Mn_W–V_Se complex in free-standing monolayer 2H-WSe2
functional: r²SCAN+rVV10
remark: not checked against measurements
formation energy when neutral (from α-Mn, bcc W and solid Se): 3.35 eV

S-site Sn in free-standing 2H-WS2 single layer
functional: rev-vdW-DF2
remark: not checked against measurements
formation energy when neutral (from α-Sn and α-S): 3.24 eV

V atom in place of Mo in an isolated MoS2 monolayer (2H polytype) with both in-plane lattice constants expanded by 2%
functional: HSE06 hybrid DFT
remark: a hybrid suits the metal reservoir poorly; not checked against measurements
formation energy when neutral (from bcc V and bcc Mo): 0.18 eV

O on Se's site beside a vacancy of Se in the same plane in free-standing monolayer 2H-MoSe2
functional: r²SCAN+rVV10
remark: a lower bound, as the guest's own compounds aren't counted; not checked against measurements
formation energy when neutral (Mo-rich, with O from O2 gas): -0.77 eV
formation energy when neutral (Se-rich, with O from O2 gas): 1.28 eV